Computed values

formula  space group  system  method  remark  result
quartz (SiO₂)  No. 154  pair made of boron on the silicon site and interstitial sodium, defect charge +1, electron spin 1/2, point symmetry ~C1  r²SCAN on HSE06 geometries  not fully relaxed  N↑ − N↓ summed over all B atoms 0.00 electrons; N↑ − N↓ summed over all Na atoms 0.00 electrons; N↑ − N↓ summed over all O atoms 1.01 electrons; N↑ − N↓ summed over all Si atoms -0.01 electrons
HfZrO₄ (hafnium zirconium oxide)  No. 7  pair made of nitrogen on the oxygen site and nitrogen on the oxygen site, polar orthorhombic phase, Hf and Zr in alternate (001) planes, charge -1, spin 1/2, on the O site with 2 Hf and 1 Zr at a mean 2.11 Å and the O site with 2 Hf and 2 Zr at a mean 2.19 Å, about C1 symmetry, nucleus: O with 2 Hf at 2.04 to 2.16 Å and 1 Zr at 2.15 Å, 2.68 Å from the atom with the most spin  HSE06  this charge is never the stable one  ¹⁷O A_iso -14.2 MHz; electron–nuclear dipolar coupling constant T for ¹⁷O (A∥ = A_iso + 2T) -7.07 MHz; ¹⁷O quadrupolar coupling constant C_Q 1.71 MHz; η_Q 0.41; N↑ − N↓ in the atom's Voronoi cell 0.041 electrons; site-projected net spin of s character (PAW sphere) 0.002 electrons
the reaction Rh(EtCp)(cod)* → Rh(cyclo[CCH2CH2CHCHCH2CH2CH])(EtCp)* + H* on Rh(211) precovered with 1.1 (EtCp) per nm²  -  1.78 nm² cell, cod: 1,5-cyclooctadiene  optB88-vdW//rev-vdW-DF2  the same calculation in rev-vdW-DF2 missed its lab check on clean surfaces' barriers; an adsorbate's ring lies on the surface, and has nearly left its metal; DFT didn't follow the whole path  forward barrier E_a,fwd, referenced to the adsorbed reactant 0.62 eV
Zr-doped wurtzite ZnO with Zr on 2.08% of cation sites and charge-compensating vacancies on 2.08% of cation sites  -  cell and ions relaxed to zero stress, single Zn₄₆ZrO₄₈ SQS cell  HSE06  the same calculation in r2SCAN+rVV10 missed its lab check  ε_xx^∞ (x ⊥ c) 3.71; high-frequency dielectric constant parallel to the c axis 3.77
zincite (ZnO)  -  interstitial aluminum, charge state +3, free-carrier scattering neglected, defect concentration 1 × 10²⁰ cm⁻³  r²SCAN + T-matrix and Boltzmann transport  this method missed its lab check on dopants that give free carriers; the defect's scattering is probably a little low; rough, as an atom is too loosely held to be harmonic; its structure depends on the supercell's size  κ_lat perpendicular to c at 300 K 19.8 W/(m·K); c-axis lattice thermal conductivity κ_L at 300 K 19.2 W/(m·K)
bare, distorted (100) surface of cubic TaN  -  Si atom (bonded to 3 H and N, and to N of the surface) of intact adsorbed SiH3(NiPr2), at a coverage of 0.65/nm²  PBEsol ΔSCF on r²SCAN+rVV10 geometries  its lab check passed, but had no case like this; the thin slab distorts; the surface is metastable, as it has a lower form; the slab is probably too thin, so it may be 0.4 eV off; at best metastable, as a reacted form is lower  Si 2p3/2 core-level binding energy relative to E_F (calibrated against one experimental peak) 101.60 eV
tetragonal MoSi₂(110)/bcc Ta(110) coincidence interface with Si substituting for Mo  -  substituting on the most open Mo site, one antisite atom per 1.06 nm², matched at 3:7 surface cells, rotated by 24.7°, Ta strained by 1.4% and -3.1%  r2SCAN  not checked against measurements; an idealized interface, with no sites tried inside the Ta  E_seg relative to a substitutional site in bulk MoSi₂ (negative if bound) -2.83 eV
PdSi (palladium silicide)  No. 62  freestanding 1.23 nm thick membrane with (001) surface orientation, made, conduction along [010] at 300 K, partitioned by atomic-sphere projection weights, slab of 16 atomic layers cleaved to leave Si 0.73 Å above the underlying Pd plane on each face  r2SCAN  -  fraction of the ballistic conductance carried by layer 7 from the top (Pd) 7.5 %; fraction of the ballistic conductance carried by layer 8 from the top (Si) 2.9 %
amorphous In-Ga-Zn oxide (In:Ga:Zn = 2:1:3)  -  Ga atom (bonded to 6 O; to 5 O without the defect; 2.56 Å from the defect) at interstitial H (charge +1; as a hydroxyl; nearest metals Zn at 2.3 Å, Ga at 2.5 Å, Ga at 2.6 Å, In at 2.6 Å and In at 2.9 Å)  r2SCAN  such values missed their lab check; a learned potential made the glass; the sign means little, as η is near 1  ⁷¹Ga quadrupole coupling constant (C_Q) -15.8 MHz; asymmetry parameter η of the electric field gradient tensor 0.96
hydrogen interstitial close to the amorphous HfO₂/amorphous In₂O₃ interface  -  on the a-In₂O₃ side, 0.6 Å from interface 1, bonds: 1 O at charge +1, 2 Hf and 1 In at charge -1  HSE06  one site in one model; a metastable level; this method missed its lab check  E_t − E_v (0/-1), a-In₂O₃ 1.06 eV; (0/-1) charge transition level below the CBM of amorphous In₂O₃ 0.98 eV; E_t − E_v (0/-1), a-HfO₂ 1.35 eV; (0/-1) charge transition level below the CBM of amorphous HfO₂ 4.21 eV
the reaction H2O* + O* → 2 OH* on Ni-terminated δ-Ni2Si(100) (axes b < a < c) precovered with 15.3 Si per nm²  -  1.05 nm² cell  rev-vdW-DF2  not checked against measurements  surface reaction energy ΔE, each adsorbate in its own cell -0.30 eV
monoclinic ZrO₂  -  silver on the zirconium site, charge +2, spin 1/2, about C1 symmetry, nucleus: O with 3 Zr at 2.07 to 2.13 Å, 2.67 Å from the atom with the most spin  r²SCAN on HSE06 geometries  a lower, rearranged state exists; the sign means little, as η is near 1  ¹⁷O quadrupolar coupling constant C_Q -0.87 MHz